Within r²SCAN, Ti5MoCu2 (I4/mmm) is found to have a calculated band gap of 0.00 eV.
Within GGA-PBEsol, trigonal WNb2ZrN4 (No. 156) (remark: without LO-TO splitting) is found to have a top zone-centre optical mode of 651 cm⁻¹.
Within HISS, the (010) surface plane of monoclinic Al2In4Sr3 (No. 12) (9.7 Å slab) is found to have a vacuum work function of 3.70 eV.
Within r²SCAN, neutral V_Sb (6-fold site) in hexagonal Pd6BaSb4 (No. 187) (33 atoms per supercell) is found to have a density of states within about 0.4 eV of the Fermi energy of 0.468 states/eV per atom.
Within HSE06+D3(BJ), As_Se in tetradymite-type Sb2SeTe2 (1/13 substitution) is found to have an energy of substitution of 0.96 eV.
Within HSE, rhombohedral VTa2HfC3 (No. 160) is found to have a density of states within about 0.4 eV of the Fermi energy of 0.421 states/eV per atom.
The (010) surface plane of monoclinic La6NO5 (No. 12) (16.3 Å slab) was studied in HSEsol, where its calculated band gap equals 0.00 eV.
Within HSE, neutral V_Se (site 3 of 3) in rhombohedral La8Ge3Se5 (No. 166) (32 atoms per supercell) is found to have a density of states within about 0.4 eV of the Fermi energy of 0.325 states/eV per atom.
Within GGA-PBEsol, monoclinic InRbBr2 (No. 15) is found to have a total (electronic + ionic) dielectric constant of 14.5.
The (110) surface plane of tetragonal AuNb8 (No. 139) (13.7 Å slab) was studied in HSE (remark: doubtful: it includes the strain energy of another functional's geometry), where its γ_surf equals 2.75 J/m^2.
Within HISS, the (11-20) surface plane of trigonal Mg2SrAs2 (No. 164) (4.4 Å slab) (remark: doubtful: it includes the strain energy of another functional's geometry) is found to have a γ_surf of 0.78 J/m^2.
Within r²SCAN, monoclinic CuCd3Ti8 (No. 12) is found to have a calculated band gap of 0.00 eV.